Pt2Mo-type Ni2Mo by DFT-PBEsol → density of electronic states g(E) within roughly 0.2 eV on either side of the Fermi level 0.719 states/eV per atom, mean Fermi velocity ⟨vF⟩ 3.822 10⁵ m/s
CoMnP4 (P2/m) by hybrid DFT (HSE06) → density of electronic states g(E) within roughly 0.2 eV on either side of the Fermi level 0.079 states/eV per atom, spin polarization around the Fermi energy -40.91 %, highest spin magnetic moment among all atomic sites 0.841 Bohr magnetons
CuAuHf2 (P4/mmm) by DFT (r2SCAN) → density of electronic states g(E) within roughly 0.2 eV on either side of the Fermi level 1.022 states/eV per atom, mean Fermi velocity ⟨vF⟩ 2.932 10⁵ m/s, polarization-averaged intraband plasma energy 4.176 eV, intraband plasma frequency ωp (E ∥ ab) 4.152 eV, c-axis unscreened plasma energy 4.224 eV, mean ρ0 × λ over crystal directions 10.67 10⁻¹⁶ Ω m²
TiRhAg2 (I4/mmm), at 1.5 GPa by OFR2 → density of electronic states g(E) within roughly 0.2 eV on either side of the Fermi level 0.429 states/eV per atom, mean Fermi velocity ⟨vF⟩ 3.947 10⁵ m/s
AlCa3O (Pm-3m), +1% axial strain in the [110] direction by SOGGA → density of electronic states g(E) within roughly 0.2 eV on either side of the Fermi level 0.696 states/eV per atom
LaNiBi2 (P4/nmm) by hybrid DFT (HSE06) → density of electronic states g(E) within roughly 0.2 eV on either side of the Fermi level 0.464 states/eV per atom
Zr3S4Te2 (P3m1), -2% biaxial strain in the (0001) plane by MVS → density of electronic states g(E) within roughly 0.2 eV on either side of the Fermi level 0.213 states/eV per atom
Ga3NPSb (P3m1), +1.5% shear, axes [0001] and [11-20] by DFT (r2SCAN) → density of electronic states g(E) within roughly 0.2 eV on either side of the Fermi level 0.146 states/eV per atom, total energy per atom referenced to zero strain 0.499 meV/atom, shearing stress 0.541 GPa
TaRh5 (P-62m) by N12 → density of electronic states g(E) within roughly 0.2 eV on either side of the Fermi level 1.272 states/eV per atom
PbSi6C (P3m1) by DFT-PBEsol → density of electronic states g(E) within roughly 0.2 eV on either side of the Fermi level 0.239 states/eV per atom
Sc2PBi (P6_3/mmc), pressure: 1.5 GPa by vdW-DF3-opt1 → density of electronic states g(E) within roughly 0.2 eV on either side of the Fermi level 0.620 states/eV per atom
Ru2ZnB2 (P4/mbm), cell parameters taken from MgRu2B2 by AM05 → density of electronic states g(E) within roughly 0.2 eV on either side of the Fermi level 0.394 states/eV per atom
Cu4AgTa (F-43m) by hybrid DFT (HSE06) → density of electronic states g(E) within roughly 0.2 eV on either side of the Fermi level 0.197 states/eV per atom, G_Hill 75.11 GPa, Young's modulus E in the Hill approximation 194.6 GPa, elastic tensor component C11 242.9 GPa, elastic tensor component C12 116.6 GPa, elastic tensor component C44 84.33 GPa
Ni2CuAl (P4/mmm) by DFT (LDA) → density of electronic states g(E) within roughly 0.2 eV on either side of the Fermi level 0.246 states/eV per atom, mean Fermi velocity ⟨vF⟩ 4.603 10⁵ m/s
Ta2AuMg (P4/mmm), on the lattice of Ta2AuAl by DFT (r2SCAN) → density of electronic states g(E) within roughly 0.2 eV on either side of the Fermi level 0.552 states/eV per atom, mean Fermi velocity ⟨vF⟩ 5.621 10⁵ m/s, polarization-averaged intraband plasma energy 5.507 eV, intraband plasma frequency ωp (E ∥ ab) 6.253 eV, c-axis unscreened plasma energy 3.575 eV, mean ρ0 × λ over crystal directions 9.842 10⁻¹⁶ Ω m²
Au3PtCa2 (R-3m) by DFT-PBEsol → density of electronic states g(E) within roughly 0.2 eV on either side of the Fermi level 0.445 states/eV per atom, G_Hill 42.30 GPa, Young's modulus E in the Hill approximation 112.6 GPa, elastic tensor component C11 166.2 GPa, elastic tensor component C12 88.11 GPa, elastic tensor component C13 74.34 GPa